compound & case & method & remark & result \\
\hline
amorphous In-Ga oxide (In:Ga = 3:1) & Ga atom (bonded to 4 O at 1.80 to 1.92 Å) (the higher in coupling of 2 such), defect-free, quenched sample 3 & DFT-r2SCAN & such values missed their lab check; a learned potential made the glass & quadrupole interaction constant C_Q of the ⁷¹Ga nucleus 21.0 MHz; EFG asymmetry parameter η 0.62 \\
amorphous Ga-Zn oxide (Ga:Zn = 5:1) & Ga atom (bonded to 5 O; 3.71 Å from the defect) at interstitial H (charge +1; as a hydroxyl; nearest metals Ga at 2.4 Å, Ga at 2.6 Å, Ga at 2.6 Å, Ga at 2.8 Å and Ga at 3.4 Å) & LAK on r²SCAN geometries & such values missed their lab check; a learned potential made the glass; includes a lasting rearrangement of the glass & quadrupole interaction constant C_Q of the ⁷¹Ga nucleus 23.7 MHz \\
amorphous 2:1:1 indium-gallium-zinc oxide & Ga atom (bonded to 4 O at 1.80 to 1.86 Å), defect-free, melt-quenched sample 1 & DFT-r2SCAN & such values missed their lab check; a learned potential made the glass; the sign means little, as η is near 1 & quadrupole interaction constant C_Q of the ⁷¹Ga nucleus -14.4 MHz; EFG asymmetry parameter η 1 \\
a-InGaZnO4 (cooling rate 270 K/ps) & Ga atom (bonded to 4 O; 3.63 Å from the defect) at an O vacancy (charge +2; the missing O was bonded to 1 In and 2 Zn; nearest metals Zn at 2.6 Å, Zn at 2.7 Å, In at 3.1 Å, Zn at 3.5 Å and Ga at 3.6 Å) & HSE06 on r²SCAN geometries & such values missed their lab check; a learned potential made the glass; includes a lasting rearrangement of the glass & quadrupole interaction constant C_Q of the ⁷¹Ga nucleus 19.7 MHz \\
amorphous In-Ga-Zn oxide (In:Ga:Zn = 2:3:1) & Ga atom (bonded to 4 O; 3.12 Å from the defect) at interstitial H (charge -1; as H on metal; nearest metals Zn at 1.6 Å, Ga at 2.6 Å, Ga at 2.7 Å, Ga at 3.1 Å and Ga at 3.1 Å) & LAK on r²SCAN geometries & such values missed their lab check; a learned potential made the glass; usually not the lowest form at this charge & quadrupole interaction constant C_Q of the ⁷¹Ga nucleus -19.8 MHz \\
amorphous Ga-Zn mixed oxide with a molar Ga-to-Zn ratio of 1:2 & Ga atom (bonded to 4 O; 3.36 Å from the defect) at an O vacancy holding two H (charge +2; as one H on metal and a hydroxyl; the missing O was bonded to 1 Ga and 3 Zn; nearest metals Ga at 1.9 Å, Zn at 1.9 Å, Zn at 2.1 Å, Zn at 2.8 Å and Zn at 3.3 Å) & HSE06 on r²SCAN geometries & such values missed their lab check; a learned potential made the glass & quadrupole interaction constant C_Q of the ⁷¹Ga nucleus -8.2 MHz \\
amorphous 2:2:1 indium-gallium-zinc oxide & Ga atom (bonded to 4 O; 3.28 Å from the defect) at interstitial H (charge +1; as a hydroxyl; nearest metals Ga at 2.2 Å, Ga at 2.5 Å, Ga at 2.7 Å, In at 2.8 Å and Ga at 3.3 Å) & HSE06 on r²SCAN geometries & such values missed their lab check; a learned potential made the glass & quadrupole interaction constant C_Q of the ⁷¹Ga nucleus -12.9 MHz \\
amorphous In-Ga mixed oxide with a molar In-to-Ga ratio of 1:5 & Ga atom (bonded to 4 O; 2.33 Å from the defect) at interstitial H (charge +1; as a hydroxyl; nearest metals Ga at 2.3 Å, Ga at 2.6 Å, Ga at 2.6 Å, Ga at 2.7 Å and Ga at 2.9 Å) & DFT-r2SCAN & such values missed their lab check; a learned potential made the glass & quadrupole interaction constant C_Q of the ⁷¹Ga nucleus 4.5 MHz; EFG asymmetry parameter η 0.74 \\
glassy Ga2O3 & Ga atom (bonded to 5 O; to 6 O without the defect; 2.14 Å from the defect) at an O vacancy (charge +2; the missing O was bonded to 3 Ga; nearest metals Ga at 2.1 Å, Ga at 2.1 Å, Ga at 2.3 Å, Ga at 2.7 Å and Ga at 3.1 Å) & LAK on r²SCAN geometries & such values missed their lab check; a learned potential made the glass & quadrupole interaction constant C_Q of the ⁷¹Ga nucleus -16.9 MHz \\
amorphous In-Ga-Zn oxide (In:Ga:Zn = 1:3:2) & Ga atom (bonded to 4 O at 1.81 to 1.91 Å), defect-free, quenched sample 4 & DFT-r2SCAN & such values missed their lab check; a learned potential made the glass; the sign means little, as η is near 1 & quadrupole interaction constant C_Q of the ⁷¹Ga nucleus -15.0 MHz; EFG asymmetry parameter η 0.98 \\
amorphous 4:1:1 indium-gallium-zinc oxide & Ga atom (bonded to 4 O at 1.79 to 1.87 Å), defect-free, melt-quenched sample 1 & LAK on r²SCAN geometries & such values missed their lab check; a learned potential made the glass & quadrupole interaction constant C_Q of the ⁷¹Ga nucleus 13.0 MHz \\
amorphous 1:2:1 indium-gallium-zinc oxide & Ga atom (bonded to 4 O; 3.18 Å from the defect) at interstitial H (charge -1; as a hydroxyl; nearest metals Zn at 2.5 Å, Zn at 2.5 Å, Zn at 2.5 Å, Ga at 3.2 Å and Ga at 3.2 Å) & HSE06 on r²SCAN geometries & such values missed their lab check; a learned potential made the glass; metals trap two of the electrons, and in HSE06 such forms are almost never as stable as charge +1; includes a lasting rearrangement of the glass & quadrupole interaction constant C_Q of the ⁷¹Ga nucleus 15.0 MHz \\
amorphous In-Ga oxide (In:Ga = 1:1) & Ga atom (bonded to 5 O; to 6 O without the defect; 2.19 Å from the defect) at an O vacancy (charge +2; the missing O was bonded to 1 In and 2 Ga; nearest metals In at 2.1 Å, Ga at 2.2 Å, Ga at 2.3 Å, Ga at 2.7 Å and Ga at 3.2 Å) & LAK on r²SCAN geometries & such values missed their lab check; a learned potential made the glass; includes a lasting rearrangement of the glass & quadrupole interaction constant C_Q of the ⁷¹Ga nucleus 20.1 MHz \\
amorphous 1:1:4 indium-gallium-zinc oxide & Ga atom (bonded to 4 O; 3.97 Å from the defect) at an O vacancy (charge +2; the missing O was bonded to 1 In, 1 Ga and 1 Zn; nearest metals Ga at 1.9 Å, In at 2.1 Å, Zn at 2.3 Å, Zn at 3.2 Å and Zn at 3.3 Å) & HSE06 on r²SCAN geometries & such values missed their lab check; a learned potential made the glass; includes a lasting rearrangement of the glass & quadrupole interaction constant C_Q of the ⁷¹Ga nucleus -15.0 MHz \\
amorphous In-Ga-Zn oxide (In:Ga:Zn = 3:2:1) & Ga atom (bonded to 4 O at 1.81 to 1.86 Å), defect-free, quenched sample 1 & HSE06 on r²SCAN geometries & such values missed their lab check; a learned potential made the glass & quadrupole interaction constant C_Q of the ⁷¹Ga nucleus 12.0 MHz \\
amorphous Ga-Zn mixed oxide with a molar Ga-to-Zn ratio of 2:1 & Ga atom (bonded to 4 O; 3.80 Å from the defect) at an O vacancy holding one H (charge -1; as H on metal; the missing O was bonded to 2 Ga and 1 Zn; nearest metals Ga at 1.4 Å, Zn at 1.5 Å, Ga at 2.1 Å, Zn at 3.1 Å and Ga at 3.3 Å) & LAK on r²SCAN geometries & such values missed their lab check; a learned potential made the glass; metals trap two of the electrons, and in HSE06 such forms are almost never as stable as charge +1 & quadrupole interaction constant C_Q of the ⁷¹Ga nucleus -8.4 MHz \\
amorphous Ga-Zn mixed oxide with a molar Ga-to-Zn ratio of 1:1 & Ga atom (bonded to 6 O; to 5 O without the defect; 3.49 Å from the defect) at an O vacancy (charge +2; the missing O was bonded to 1 Ga and 2 Zn; nearest metals Ga at 1.8 Å, Zn at 2.1 Å, Zn at 2.2 Å, Ga at 3.2 Å and Zn at 3.5 Å) & HSE06 on r²SCAN geometries & such values missed their lab check; a learned potential made the glass & quadrupole interaction constant C_Q of the ⁷¹Ga nucleus -18.1 MHz \\
amorphous 3:1:2 indium-gallium-zinc oxide & Ga atom (bonded to 4 O at 1.82 to 1.91 Å), defect-free, melt-quenched sample 1 & DFT-r2SCAN & such values missed their lab check; a learned potential made the glass & quadrupole interaction constant C_Q of the ⁷¹Ga nucleus 12.6 MHz; EFG asymmetry parameter η 0.67 \\
amorphous 1:4:1 indium-gallium-zinc oxide & Ga atom (with a share of the trapped electrons; neighbours O at 1.82, 1.88 and 1.91 Å; nearest metal Ga at 2.63 Å; 1.57 Å from the defect) at an O vacancy (charge 0; the missing O was bonded to 1 In and 2 Ga; nearest metals Ga at 1.6 Å, Ga at 1.7 Å, In at 2.0 Å, Ga at 3.0 Å and Ga at 3.3 Å) & HSE06 on r²SCAN geometries & such values missed their lab check; a learned potential made the glass; the sign means little, as η is near 1 & quadrupole interaction constant C_Q of the ⁷¹Ga nucleus -16.1 MHz; EFG asymmetry parameter η 0.98 \\
amorphous 1:1:2 indium-gallium-zinc oxide & Ga atom (bonded to 4 O at 1.81 to 1.87 Å), defect-free, melt-quenched sample 1 & LAK on r²SCAN geometries & such values missed their lab check; a learned potential made the glass & quadrupole interaction constant C_Q of the ⁷¹Ga nucleus -10.3 MHz \\
amorphous In-Ga mixed oxide with a molar In-to-Ga ratio of 1:2 & Ga atom (bonded to 4 O; 3.39 Å from the defect) at interstitial H (charge -1; as H on metal; nearest metals In at 1.8 Å, Ga at 2.1 Å, Ga at 3.1 Å, Ga at 3.4 Å and Ga at 3.7 Å) & DFT-r2SCAN & such values missed their lab check; a learned potential made the glass; usually not the lowest form at this charge & quadrupole interaction constant C_Q of the ⁷¹Ga nucleus 6.2 MHz; EFG asymmetry parameter η 0.17 \\
amorphous 3:1:1 indium-gallium-zinc oxide & Ga atom (bonded to 6 O; 4.00 Å from the defect) at an O vacancy holding one H (charge +1; as H on metal; the missing O was bonded to 2 In and 1 Zn; nearest metals In at 1.8 Å, Zn at 1.9 Å, In at 2.1 Å, In at 3.3 Å and Zn at 3.4 Å) & DFT-r2SCAN & such values missed their lab check; a learned potential made the glass; includes a lasting rearrangement of the glass & quadrupole interaction constant C_Q of the ⁷¹Ga nucleus -26.0 MHz; EFG asymmetry parameter η 0.05 \\
amorphous Ga-Zn mixed oxide with a molar Ga-to-Zn ratio of 1:5 & Ga atom (bonded to 4 O at 1.82 to 1.91 Å), defect-free, melt-quenched sample 2 & DFT-r2SCAN & such values missed their lab check; a learned potential made the glass & quadrupole interaction constant C_Q of the ⁷¹Ga nucleus 13.8 MHz; EFG asymmetry parameter η 0.73 \\